Calculated properties

formula; system; functional; remark; result
am-InGaZnO4; "O atom (of a hydroxyl; neighbours Zn at 2.06 Å (which has 4 O), Zn at 2.07 Å (4 O), In at 2.24 Å (6 O); H at 0.969 Å; 0.97 Å from the defect) at interstitial H (charge -1; as a hydroxyl; nearest metals Zn at 2.6 Å, Zn at 2.7 Å, In at 2.7 Å, In at 2.9 Å and Zn at 3.4 Å)"; r²SCAN; "not checked against measurements; a learned potential made the glass; it may ionize in a larger cell; metals trap two of the electrons, and in HSE06 such forms are almost never as stable as charge +1; without the cell's charged background, about 0.2 eV higher per unit of positive charge; with the core hole its sign may differ"; "ΔEB(O 1s, initial state) with respect to the pristine-film O average 1.24 eV; initial-state contribution to the O 1s binding energy shift, referenced to the same atom with no defect present 0.79 eV"
bare Si(100), with buckled dimers (p(2×2)); O atom (bonded to N, and to Si of the surface) of intact adsorbed Co(CO)3(NO), coverage 0.85 per nm²; HSE06 ΔSCF on r2SCAN+rVV10 geometries; "not checked against measurements; less sure, as electrons probably drifted into a level that the hole pulls down"; O 1s XPS chemical shift referenced to the O atom bonded to N in the free Co(CO)3(NO) molecule -3.63 eV
HfI4 adsorbed on amorphous SiO2 with 2.1 OSiMe3 and 2.1 OH per nm²; coverage 0.69 per nm², intact; HSE06-D3//r2SCAN+rVV10; "not checked against measurements; distant slab atoms move, so it may depend on the cell's size; one small patch, and a learned potential made the glass; the surface is metastable, as it has a lower form"; adsorption energy E_ads (negative = exothermic) -1.73 eV
missing O atom with N added, near the boundary of amorphous Al2O3 on amorphous InGa3Zn2O8; a-InGa3Zn2O8 side of interface 2, d = 0.8 Å; HISS; "one site in one model; not checked against measurements"; E_bind of N (isolated-atom reference, positive = stable against loss of the atom), same charge 0 with and without the atom 5.20 eV